{"formula": "fluorinated (-111) facet of m-HfO2 (θ_F = 18.3 nm⁻²)", "case": "surface F atom (bonded to 3 Hf; 3.6 Å below the adsorbate-free surface's top heavy atom; one of 2 alike) beside intact adsorbed InMe3, θ = 0.76 nm⁻²", "xc": "r2SCAN+rVV10", "remark": "the surface is metastable, as it has a lower form; partly dissociated, with a bond stretched by over 18%; at best metastable, as a reacted form is lower; a bond of the surface opens", "minimum bond distance r_min(F–Hf) [Å]": 2.15, "d_max(F–Hf) [Å]": 2.51}